Ga13Si2Al5B5As25 in P1, far pair
functional: GFN1-xTB (tight binding)
remark: doubtful: this method may have relaxed the cell to another structure than the given one
binding energy E$_b$ of the defect pair (negative for attraction): -0.220 eV

yttrium aluminum nitride YAlN$_2$ in P$\bar{4}$m2, No. 115, Sn atom occupying an Al lattice site, 1 in 8
functional: HSE06
calculated largest gap near E$_F$: 1.393 eV
calculated energy gap between occupied and unoccupied states: 0.000 eV

Sr$_2$Ti$_2$Bi$_2$OF$_2$ in Fmmm, No. 69, Sb atom occupying a Bi lattice site, 1 in 8
functional: r²SCAN
cell length a: 5.808 Å
cell length b: 5.809 Å
unit-cell edge length c: 21.57 Å
average of the 4 shortest interatomic distances from the doping site: 2.882 Å
volume change per atom: -0.476 %

Zr$_4$SeS in C2/m, No. 12
functional: HSE06
remark: doubtful: the average over energy may be far from the value at the Fermi level itself, and can even change the other way
density of states within about 0.4 eV of the Fermi energy: 0.404 states/eV per atom

KCdSbCl$_6$ in P312, No. 149, neutral Sb self-interstitial, 27-atom cell
functional: MS2
remark: doubtful
calculated largest gap near E$_F$: 1.694 eV

Pt$_2$Sn$_5$ intermetallic, (10$\bar{1}$1) surface slab, about 8 Å thick
functional: GGA-PBEsol
density of states within about 0.2 eV of the Fermi energy: 0.453 states/eV per atom

Zn$_2$Ge$_3$O$_8$ (100) surface in C2/m, No. 12, 9.6 Å film
functional: HSE06
CBM depth below vacuum: 2.86 eV

Ti$_4$CuBi$_2$ intermetallic in I4/mcm, No. 140, (101) surface plane, 10.9 Å film
functional: optPBE-vdW
work function φ: 3.97 eV

iron nitride Fe$_8$N, (101) surface slab, about 8 Å thick, with Mn for the outermost Fe
functional: optPBE-vdW
magnetic moment: 2.09 μ_B/atom

RuO2 in P42/mnm
functional: optB88-vdW
density of states within about 0.4 eV of the Fermi energy: 0.708 states/eV per atom

zinc-blende AlP in F-43m, Pd substituting for Al, 1 in 27
functional: LDA
remark: doubtful
calculated largest gap near E$_F$: 0.709 eV
experiment: undoped AlP (zincblende, F-43m): band gap = 2.45 eV (298 K, indirect)

copper platinum cobalt oxide Cu$_3$PtCo$_4$O$_8$ in R$\bar{3}$m, No. 166
functional: r²SCAN
ρ: 7.837 g/cm^3
⟨d$_{NN}$⟩: 1.886 Å
cell length a: 5.641 Å
unit-cell edge length c: 17.29 Å
Pt–neighbour distance averaged over the 2 closest atoms: 1.960 Å
Cu–neighbour distance averaged over the 2 closest atoms: 1.883 Å